First-principles data

* Ti3ZrO8 in #8: GFN1-xTB (tight binding) (remark: doubtful) mean electron mass 3.05 electron masses
* AlGaIn2As2P2 in #25, [100], [010] shear strain component = +3%: DFT-LDA mean electron mass 0.07 electron masses
* Sr4IBr7 in #8, at the lattice parameters of Ca4IBr7: r²SCAN mean electron mass 0.76 electron masses
* InGaAl2O6 in Cm: GGA-PBEsol mean electron mass 0.30 electron masses
* NbTaNa2O6 in #146: GGA-PBE (remark: doubtful) mean electron mass 0.73 electron masses
* Se3As2S11 in #2, ε_[001] = +1.6%, uniaxial: PBE+D3 (remark: doubtful) mean electron mass 0.58 electron masses
* Mo2W2S3Se5 in #156, (0001) biaxial strain, ε∥ = -3%, ε⊥ = 0: GLLB-SC mean electron mass 0.46 electron masses
* Cu4ClI3 in #8, pressure: 2 GPa: vdW-DF mean electron mass 0.23 electron masses